Simulation summary

When CsWH$_{2}$F$_{8}$ in P$\bar{1}$, triclinic is calculated with HSE06, the theoretical smallest direct gap is 2.18 eV.
We ran r2SCAN on Zr$_{3}$Co$_{2}$RhGa$_{3}$ in P$\bar{6}$2m, hexagonal and found that its bare plasma frequency ω$_{pl}$ is 2.78 eV, its v$_{F}$,rms is 2.81 ×10⁵ m/s, its ρλ is 18.7 ×10⁻¹⁶ Ω m², its smallest intraband plasma frequency is 2.33 eV, its maximum plasma frequency is 3.52 eV and its resistivity × MFP along the best axis is 12.0 ×10⁻¹⁶ Ω m².
We ran r²SCAN+U on NaFe(SeO$_{3}$)$_{2}$ in Pnma, orthorhombic and found that its CBM effective mass is 7.80 m₀.
We ran r2SCAN on V$_{4}$SiC$_{2}$P in P$\bar{6}$m2, hexagonal and found that its C$_{abs}$/V of a small sphere in water (400–700 nm) is 14 μm²/μm³ and its C$_{abs}$/V of a small sphere in water (700–1350 nm) is 4.1 μm²/μm³.
We ran r2SCAN on Nb5V in C2/m and found that its bare plasma frequency ω$_{pl}$ is 3.94 eV, its v$_{F}$,rms is 3.00 ×10⁵ m/s, its ρλ is 10.8 ×10⁻¹⁶ Ω m², its smallest intraband plasma frequency is 3.71 eV, its maximum plasma frequency is 4.18 eV and its resistivity × MFP along the best axis is 10.0 ×10⁻¹⁶ Ω m².
We ran r2SCAN on HgIn$_{4}$SnS$_{8}$ in R3m, rhombohedral and found that its Sn-site V$_{zz}$ is -3.46 ×10²¹ V/m² and its asymmetry parameter of the electric field gradient at Sn is 0.00.
When GdY$_{2}$Mg$_{3}$ZnGa$_{2}$ in Amm2, orthorhombic is calculated with r2SCAN, the mean atomic volume is 22.6 Å^3/atom.
When Ba2Ag15Ga2 in R-3m is calculated with r2SCAN, the Ba 5d contribution to N(E$_{F}$) in states per eV per Ba atom is 0.73, the Ag 4d contribution to N(E$_{F}$) in states per eV per Ag atom is 0.052, the Ga 4s contribution to N(E$_{F}$) in states per eV per Ga atom is 0.065 and the Ga 4p contribution to N(E$_{F}$) in states per eV per Ga atom is 0.77.
We ran r2SCAN on SrIn2GeSi in P3m1 and found that its Sr-site V$_{zz}$ is 0.81 ×10²¹ V/m², its asymmetry parameter of the electric field gradient at Sr is 0.00, its magnitude of C$_{Q}$(Sr) is 6.00 MHz, its highest-frequency Sr NQR line is 0.999 MHz, its Ge-site V$_{zz}$ is -0.53 ×10²¹ V/m² and its asymmetry parameter of the electric field gradient at Ge is 0.00.
When C$_{14}$H$_{11}$BrO$_{2}$S in P2$_{1}$, monoclinic is calculated with r²SCAN+rVV10, the m$_{e}$* along a is 6.3 m₀.
We ran r2SCAN on YCo$_{4}$Sb$_{2}$ in P4$_{2}$/mnm, tetragonal and found that its Sb 5p PDOS per atom integrated over occupied states is 3.8 and its antimony 5p band centre (filled states only, Fermi level at zero) is -4.00 eV.
When Ca$_{10}$Si$_{6}$F in I$\bar{4}$2m, tetragonal is calculated with r2SCAN, the enthalpy of formation is -0.89 eV atom⁻¹.